DFT results

* Tb4CoAg (F-43m): PBE volume 24.8 Å³ per atom
* SrCaTi2O6 (P4/mmm): PET-OMat-S (machine-learned potential) volume 12.0 Å³ per atom
* niobium phosphide (P-6m2, no. 187): PBEsol volume 15.7 Å³ per atom
* ordered Cu2Sb0.5As0.5 (P4mm, no. 99): PET-MAD-S 1.6 (machine-learned potential) volume 15.1 Å³ per atom